Formula & Space group & System & Theory & Result \\
\hline
ordered W$_{0.5}$Mo$_{0.5}$O$_3$ & Pm & - & PBE0@PBE & calculated band gap E$_g$ 3.73 eV \\
MnCoNi & P3m1 & biaxially strained by +3% in the (0001) plane, cell otherwise fixed & WC & DOS within ~0.2 eV of E$_F$ 1.509 states/eV per atom; mean Fermi speed 2.559 10⁵ m/s; electron spin polarization in an energy window around E$_F$ 3.28 %; largest local spin magnetic moment μ$_{spin}$ 0.943 μ_B \\
Be2TaVGa2 & P-6m2 & - & MACE-MPA-0 (machine-learned potential) & V/N 12.7 Å³ per atom \\
ordered Sn$_{0.5}$Ge$_{0.5}$ & Pmma & +1.6% strain applied along the [100] axis & LAK & DOS within ~0.2 eV of E$_F$ 0.065 states/eV per atom; strain energy E$_s$ 1.914 meV per atom; applied uniaxial stress (σ > 0 for tension) 1.213 GPa \\